Computed values

Within GGA-PBE, Li₂TaOF₅ (P3₁) is found to have a hole mass (harmonic mean over directions) of 3.335 m_e.
Within GGA-PBEsol, P₂TeSe (R3̄m) is found to have a volume of 20.3 Å³/atom.
Within PBE+D3(BJ), Hf4SSe6Te (P3m1) (+3% uniaxial strain along [1-100], other dimensions held) is found to have a mean distance to the nearest neighbour of 2.665 Å, a shortest distance from Se to its first shell of neighbours of 2.646 Å and a longest distance from Se to its first shell of neighbours of 2.715 Å.
Within r²SCAN, AlB2-type MoB₂ is found to have a density of states within about 0.2 eV of the Fermi level of 0.473 states/eV per atom and a mean Fermi velocity of 6.728 10⁵ m/s.